Calculated properties

Within DFT-r2SCAN, a CrMn3S6(11-26) slab (space group R-3, No. 148) (outermost layer 2 S, subsurface S) is found to have an outer atoms move out from slab middle (S) of -0.06 Å.
an AsNSr3(121) slab (space group Pnma, No. 62) (outermost layer Sr (out of 4 Sr), subsurface 3 Sr (out of 4 Sr) and Sr) was studied in r²SCAN+rVV10, where its empty surface states below conduction bottom equals 1.02 eV and its tensile surface stress averaged over directions equals 0.4 N/m.
Within DFT-HSE06, a carbon atom occupying a silicon lattice site neighboring the oxygen self-interstitial (C_Si–O_i) in quartz (O2Si) (space group P3221, No. 154) (remark: C_Si–O_i(-2) is lower with its parts further apart; some electrons of C_Si(-2) may be the host's own; the host may rearrange around C_Si(-2)) is found to have a binding energy (positive if they attract) (Fermi level at the conduction band's bottom) of -0.09 eV.
A zinc-on-copper antisite defect (Zn_Cu) in wurtzstannite Cu2Se4SiZn (under the most favorable growth conditions for the defect) was studied in r²SCAN with HSE06 band edges, where its formation energy with Fermi level at valence band top (charge +1) equals -0.03 eV, its formation energy with Fermi level at valence band top (charge 0) equals 1.63 eV and its formation energy with Fermi level at valence band top (charge -1) equals 3.65 eV.
The hafnium self-interstitial (Hf_i) in HfO4Zr (space group P-4m2, No. 115) was studied in r²SCAN with HSE06 band edges (remark: further charges may be stable), where its unpaired electrons (charge +4) equals 0.00, its unpaired electrons (charge +2) equals 0.00, its unpaired electrons (charge +1) equals 1 and its unpaired electrons (charge 0) equals 0.00.
CuInP2S6 (space group Cc) was studied in r²SCAN+rVV10, where its layer spacing in the crystal equals 6.55 Å and its shortest contact between layers equals 3.30 Å.
Within DFT-HSE06, a nitrogen atom occupying a carbon lattice site neighboring a silicon-on-carbon antisite defect (N_C–Si_C) in 4H-CSi (space group P63mc, No. 186) is found to have a binding energy (positive if they attract) (Fermi level at the valence band's top) of -0.26 eV, a binding energy (positive if they attract) (Fermi level at mid-gap) of 0.04 eV, a binding energy (positive if they attract) (Fermi level at the conduction band's bottom) of 0.11 eV and a binding energy (positive if they attract) (between neutral defects) of 0.04 eV.
A neutral missing niobium atom (V_Nb) in AgNbO7Se2 (space group Cmcm, No. 63) (μ_Nb at the Nb-rich limit) was studied in r²SCAN+rVV10, where its unrelaxed formation energy equals 17.00 eV.
Within r²SCAN with HSE06 band edges, a missing bismuth atom (V_Bi) in BiMg2O6P (space group Pnma, No. 62) (under the most favorable growth conditions for the defect) is found to have a formation energy with Fermi level at valence band top (charge +2) of 2.90 eV, a formation energy with Fermi level at valence band top (charge +1) of 3.67 eV, a formation energy with Fermi level at valence band top (charge -2) of 8.26 eV and a formation energy with Fermi level at valence band top (charge -3) of 11.40 eV.
Within DFT-r2SCAN, the (100) surface of LaMnSbO (space group P4/nmm) (ending in LaMnSbO over LaMnSbO, from the bulk band edges) is found to have an electron affinity of 2.85 eV.
a Gd3O6Sc(11-20) slab (space group R-3, No. 148) (outermost layer a half-occupied layer of Gd, subsurface O, from the bulk band edges) was studied in DFT-r2SCAN, where its ionization energy equals 3.61 eV.
Within DFT-HSE06, an O3-CrNaO2(10-14) slab (space group R-3m, No. 166) (outermost layer O, subsurface NaCr, from the bulk band edges) is found to have an electron affinity of 0.23 eV.